DFT results

## rutile tin dioxide (P42/mnm, No. 136), substitutional molybdenum impurity at the tin site (Mo_{Sn}), charge 0, spin 1, about C2h symmetry, nucleus: Mo with 6 O at 2.01 to 2.06 Å, part of the defect and with the most spin
PBEsol on HSE06 geometries results
remark: transition-metal guests' couplings missed their lab check; not a gapped ground state in this method; the orbital term is left out, and may be large
A_iso(⁹⁵Mo): 37.7 MHz
anisotropic ⁹⁵Mo hyperfine constant b (A∥ = a + 2b): -11.1 MHz

## c-indium oxide, substitutional molybdenum impurity at the indium site complexed with the indium vacancy (Mo_{In}–V_{In}), charge +1, spin 1/2, on the In site with 6 O at a mean 2.18 Å and the In site with 6 O at a mean 2.19 Å, about C1 symmetry, nucleus: Mo with 6 O at 1.75 to 2.20 Å, part of the defect, 5.45 Å from the atom with the most spin
DD-PBE0 on HSE06 geometries results
remark: transition-metal guests' couplings missed their lab check; this charge is never the stable one
A_iso(⁹⁵Mo): 0.01 MHz
anisotropic ⁹⁵Mo hyperfine constant b (A∥ = a + 2b): -0.03 MHz